the PbZrO3–SrZrO3 heterointerface, pseudomorphic on LaInO3(001) was studied in a dielectric-dependent hybrid + spin-orbit coupling, where its VBO (PbZrO3 relative to SrZrO3) equals 1.31 eV, its theoretical band gap Eg of PbZrO3 equals 3.54 eV and its theoretical band gap Eg of SrZrO3 equals 5.93 eV.
the β-AlIn0.5Ga0.5O3–β-Al0.5In0.5GaO3 heterointerface, pseudomorphic on β-Al0.25In0.5Ga1.25O3(010) was studied in a dielectric-dependent hybrid + spin-orbit coupling (remark: this method failed a lab check: barrier for holes), where its VBO (β-AlIn0.5Ga0.5O3 relative to β-Al0.5In0.5GaO3) equals -0.217 eV.
the β-(Al0.125Ga0.875)2O3–β-(Al0.375Ga0.625)2O3 heterointerface, pseudomorphic on β-Ga2O3(010) was studied in a dielectric-dependent hybrid + spin-orbit coupling (remark: this method failed a lab check: barrier for holes), where its VBO (β-(Al0.125Ga0.875)2O3 relative to β-(Al0.375Ga0.625)2O3) equals 0.0185 eV.
Within HSE06 + spin-orbit coupling, the Ge–Al0.25Ga0.75P0.75Sb0.25 heterointerface, pseudomorphic on Ge(110) is found to have a VBO (Ge relative to Al0.25Ga0.75P0.75Sb0.25) of 0.611 eV, a theoretical band gap Eg of Ge of 0.716 eV and a theoretical band gap Eg of Al0.25Ga0.75P0.75Sb0.25 of 1.59 eV.
Within HSE06 + spin-orbit coupling, Al0.6875Ga0.3125N/GaN on GaN(0001) (remark: this method failed a lab check: barrier for holes) is found to have a VBO (Al0.6875Ga0.3125N relative to GaN) of -0.410 eV.
Within a dielectric-dependent hybrid + spin-orbit coupling, the KTaO3–KNbO3 heterointerface, pseudomorphic on SrZrO3(001) is found to have a VBO (KTaO3 relative to KNbO3) of -0.209 eV, a theoretical band gap Eg of KTaO3 of 3.53 eV and a theoretical band gap Eg of KNbO3 of 2.67 eV.
the Ba0.5Ca0.5SnO3–SrHfO3 heterointerface, pseudomorphic on KTaO3(001) was studied in a dielectric-dependent hybrid + spin-orbit coupling, where its VBO (Ba0.5Ca0.5SnO3 relative to SrHfO3) equals -0.285 eV, its theoretical band gap Eg of Ba0.5Ca0.5SnO3 equals 4.21 eV and its theoretical band gap Eg of SrHfO3 equals 6.31 eV.
Within a dielectric-dependent hybrid + spin-orbit coupling, BaZr0.5Ti0.5O3/Ba0.5Pb0.5Zr0.75Ti0.25O3 on BaZrO3(001) is found to have a VBO (BaZr0.5Ti0.5O3 relative to Ba0.5Pb0.5Zr0.75Ti0.25O3) of -0.428 eV, a theoretical band gap Eg of BaZr0.5Ti0.5O3 of 3.89 eV and a theoretical band gap Eg of Ba0.5Pb0.5Zr0.75Ti0.25O3 of 3.57 eV.